DFT results

GaAl6N4As3 [R3m] / HSE06 / DOS near E_F (about ±0.4 eV): 0.082 states/eV per atom
SiGe7 [R3] / r2SCAN / DOS near E_F (about ±0.4 eV): 0.176 states/eV per atom / frequency of the highest optical mode at Γ in the computed cell: 351.4 1/cm / ΔH_mix from the Ia-3 end members Si and Ge: 6.836 meV/atom
YZrIr2Al [F222] / HSE06 / DOS near E_F (about ±0.4 eV): 0.534 states/eV per atom
Nb2IrPt5 [I4/mmm] / HSE06 / DOS near E_F (about ±0.4 eV): 0.696 states/eV per atom / Voigt–Reuss–Hill shear modulus: 110.0 GPa / polycrystalline Young's modulus (Hill): 293.2 GPa / frequency of the highest optical mode at Γ in the computed cell: 175.3 1/cm / mixing enthalpy with respect to Pm-3m NbIr3 and Pm-3m NbPt3: -12.86 meV/atom / Voigt-Reuss-Hill Poisson ratio ν_VRH: 0.332
CuV2O4 [Fd-3m] / PBEsol (remark: not the ground state) / DOS near E_F (about ±0.4 eV): 0.758 states/eV per atom / spin polarisation of the electronic states near the Fermi level: 62.12 % / Voigt–Reuss–Hill shear modulus: 36.23 GPa / polycrystalline Young's modulus (Hill): 101.5 GPa / elastic modulus C11: 220.4 GPa / elastic modulus C12: 145.0 GPa
Ti2Ta2Cr [P-1] / HSE06 / DOS near E_F (about ±0.4 eV): 0.840 states/eV per atom
W2GaC [Cm] / PBEsol / DOS near E_F (about ±0.4 eV): 0.568 states/eV per atom
NiB [P21/m] / r2SCAN / DOS near E_F (about ±0.4 eV): 0.291 states/eV per atom / frequency of the highest optical mode at Γ in the computed cell: 795.1 1/cm